DFT (LDA) gives N-doped Pca2₁ ZrO2 with N substituting on 3.12% of the anion sublattice and compensating O vacancies on 1.56% of O sites (film orientation: (001), biaxial strain: 0%, cell: Zr32O61N2) (remark: not checked against measurements) an average low-frequency dielectric constant at constant strain of 24.6, a static relative permittivity εr along the film normal at constant strain of 26.4, a mean electronic dielectric constant of 5.59, a static dielectric constant along the long a axis at fixed strain of 21.4, a static dielectric constant along b at fixed strain of 25.9 and a static k value along the polar c axis at fixed strain of 26.4. DFT (r2SCAN) gives an O atom (bonded to 3 In and 1 Zn; 3.74 Å from the defect) at an O vacancy (charge +2; the missing O was bonded to 2 In and 2 Zn; nearest metals Zn at 2.3 Å, In at 2.6 Å, Zn at 2.8 Å, In at 2.8 Å and Ga at 3.1 Å) in amorphous 5:1:3 indium-gallium-zinc oxide (remark: such values missed their lab check; a learned potential made the glass; includes a lasting rearrangement of the glass) a C_Q(¹⁷O) of 1.53 MHz and a quadrupolar asymmetry parameter ηQ of 0.52. HSE06 on r2SCAN geometries gives a Zn atom (bonded to 4 O at 1.98 to 2.09 Å) in amorphous 1:3:6 indium-gallium-zinc oxide (melt-quench model no. 2, without defects) (remark: such values missed their lab check; a learned potential made the glass) a ⁶⁷Zn quadrupolar coupling constant C_Q of 28.4 MHz. r2SCAN-D4/SMD//B3LYP-D4 predicts that hydrolytic Si–Ge cleavage facilitated by aqueous ethylenediamine in a Si(GeH3)(OH)2-GeH3 cluster representing SiGe (3 extra explicit H2O, [etchant] = 1 M, associative pathway) (remark: this method missed its lab check) has a free energy of the pre-reaction complex with respect to the isolated reactants at 25 °C of -11.0 kJ mol⁻¹, a ΔG at 25 °C from the separated reactants to the first transition state (Si–O bond formation with hydrogen transfer) of 28.0 kJ mol⁻¹, a G(first intermediate, adduct) − G(separated reactants) at 25 °C of 17.5 kJ mol⁻¹, a Gibbs free energy of the second intermediate (bond cleaved, new group on the central atom) relative to the separated reactants at 25 °C of -30.4 kJ mol⁻¹, a ΔG(TS3, H transfer) vs. separated reactants at 25 °C of -22.8 kJ mol⁻¹ and a G_rel of the product complex (25 °C, reference: infinitely separated reactants) of -100.6 kJ mol⁻¹. PBEsol ΔSCF on r2SCAN+rVV10 geometries gives a C atom (in C3H5O; bonded to O and C, and to O of the surface) of reacted EtCOOH (split into C3H5O (on Ir and O) and OH (on Ir)) on Ir(111)-(2×2)-O (θ = 1/4, fcc sites) (0.98 nm⁻² coverage) (remark: its lab check passed, but had no case like this; other products may be lower) a C 1s binding energy (referenced to the Fermi level, calibrated to one measured line) of 286.89 eV. ωB97M-V/SMD//B3LYP-D4 predicts that the first transition state in the aqueous cleavage of the Si-O bond of Si(OSiH3)2Cl-OSiH3 (a cluster model of SiO2) by acid hydrolysis with H3O⁺ (3 further explicit waters, etchant at 1 mol/L, associative path; at this point: Si-O forms) has a Si-O WBO (bond to leaving group) of 0.71, a charge of the central Si in Knizia's intrinsic atomic orbital scheme of 1.76 e, a net atomic charge of the leaving O from IAO population analysis of -0.99 e and a WBI(Si–O, forming) of 0.20. PBEsol on r2SCAN+rVV10 geometries predicts that a shorted MIM structure with TiN(001) plates and a (001)-oriented P4mm PbTiO3 insulator (17 cation planes thick, ending in TiO2, rock-salt TiN strained to fit the film, abrupt single-domain model) (remark: the same calculation in HSE06 missed its lab check; the electrode is strained by up to 8.1%; sensitive to the k-mesh; carriers spilled into the film in r2SCAN+rVV10, so barriers and fields reflect a pinned band edge, not the interface) has an electron injection barrier at the electrode from which the polarization points away of -0.02 eV, an electron barrier height for polarization directed toward the interface of -0.46 eV, a φBp at the interface where P points from the electrode into the film of 1.62 eV and a φBp at the interface where P points from the film into the electrode of 2.05 eV. transition-state theory on RPBE with r2SCAN+rVV10's prefactor predicts that an isolated Cu adatom on Cu(111) with 0.25 ML of Zr substituted into the surface layer (remark: not checked against measurements; the added element's arrangement is assumed; the prefactor is assumed, and may be tenfold off) has a rate constant kex(25 °C) per path for exchange with a surface atom of 11000 s⁻¹, a rate constant kex(100 °C) per path for exchange with a surface atom of 620000 s⁻¹, a rate constant kex(250 °C) per path for exchange with a surface atom of 6.1e+07 s⁻¹ and a rate constant kex(400 °C) per path for exchange with a surface atom of 7.7e+08 s⁻¹. r2SCAN+rVV10 predicts that the reaction O-H* + Sn(tBu)(NMe2)3 → O-Sn(tBu)(NMe2)2* + HNMe2 (first ligand exchange) on hydroxylated β-Ga2O3 substrate, (010) face, OH site density 5.8 nm^-2 (terminal) and 5.8 nm^-2 (bridging) (1.37 nm² surface cell) (remark: not checked against measurements) has an adsorption energy before reaction (negative if bound) of -1.42 eV and a reaction energy for the lowest-energy site found, between separated reactants and separated products of -1.65 eV. B2GP-PLYP-D3(BJ)//ωB97X-D3(BJ) predicts that neutral loss of OH on electron ionization of gaseous GeH(OH) (products: GeH⁺ + OH + 2 e⁻) (remark: not checked against measurements) has a 0 K thermochemical threshold energy of 12.01 eV. r2SCAN on HSE06 geometries predicts that N on O's site in HfZrO4 in Pc (polar orthorhombic phase, Hf and Zr in alternate (001) planes, charge +2, spin 1/2, on the O site with 2 Hf and 1 Zr at a mean 2.11 Å, about C1 symmetry, nucleus: Zr with 6 O at 2.05 to 2.23 Å and 1 N at 2.22 Å, 2.22 Å from the atom with the most spin) has a CQ(⁹¹Zr) of 24.4 MHz and an atomic spin population (Voronoi partitioning) of -0.010 electrons. r2SCAN+rVV10//rev-vdW-DF2 gives adsorbed H2 on a molybdenum (110) surface already covered with 2.3 ethylbenzene molecules per square nanometer (1.75 nm² cell, PhEt: ethylbenzene) (remark: the same calculation in rev-vdW-DF2 missed its lab check on clean surfaces; it may split as it lands; the clean surface's cell may differ in width) a weakening of adsorption relative to the clean surface (positive if weaker) of -0.03 eV. transition-state theory on optB88-vdW//r2SCAN+rVV10 (no better than guessing on published processes) gives the initial uptake of Ge2H6 with no inhibitor on Ge(100)-(2×1), with one H on each dimer atom versus amorphous SiO2 with 4.1 OH per nm² (precursor at 10 Pa) (remark: r2SCAN+rVV10 missed its lab check on sticking probabilities; first steps on ideal surfaces, not a film's selectivity; one patch of a glass that a learned potential made; the slab has a lower form; this approach missed its lab check on selectivity; uptake on H-terminated Ge may be too low) a log10 of the ratio of the uptake rate on H-terminated Ge to that on SiO2 at 400 °C of -0.2, a log10 of the ratio of the uptake rate on H-terminated Ge to that on SiO2 at 500 °C of -0.1 and a log10 of the ratio of the uptake rate on H-terminated Ge to that on SiO2 at 600 °C of 0.0. DFT (r2SCAN) gives an O atom (bonded to 1 In and 3 Zn; 2.44 Å from the defect) at interstitial H (charge -1; as a hydroxyl; nearest metals Zn at 2.4 Å, Zn at 2.4 Å, Zn at 2.6 Å, Zn at 2.8 Å and Zn at 2.9 Å) in amorphous indium zinc oxide with an atomic In:Zn ratio of 1:5 (remark: not checked against measurements; a learned potential made the glass; it may ionize in a larger cell; metals trap two of the electrons, and in HSE06 such forms are almost never as stable as charge +1; includes a lasting rearrangement of the glass; without the cell's charged background, about 0.2 eV higher per unit of positive charge; with the core hole its sign may differ) an O 1s binding energy shift without final-state effects, relative to the O average in the defect-free film of -0.10 eV and an initial-state O 1s core-level binding energy shift relative to the same atom in the defect-free structure of 0.10 eV. harmonic transition-state theory on r2SCAN+rVV10//rev-vdW-DF2 gives splitting of chemisorbed MoOCl into adsorbed MoO and a chlorine adatom on Si-terminated Mo5Si3(110) (remark: the same calculation in rev-vdW-DF2 missed its lab check on barriers; no saddle, and the path may rise further) a log10 of the forward rate constant in s⁻¹ at 200 °C of 10.3, a log10 of the forward rate constant in s⁻¹ at 300 °C of 10.7, a log10 of the forward rate constant in s⁻¹ at 400 °C of 11.0 and a log10 of the reverse reaction rate per site in s⁻¹ at unit coverages and 300 °C of 11.8. hybrid DFT (HSE06) gives an O vacancy near the interface of SiO2 on Si3N4 (0.4 Å into the amorphous SiO2 from interface 1, at a site bonded to 2 Si) (remark: one site in one model; the carrier is trapped on other atoms nearby; this method missed its lab check) a spacing of the (q/q−1) and (q+1/q) charge transition levels, U_eff = ε(q/q−1) − ε(q+1/q), at q = 0 of 3.68 eV and a spacing of the (q/q−1) and (q+1/q) charge transition levels, U_eff = ε(q/q−1) − ε(q+1/q), at q = -1 of 0.59 eV.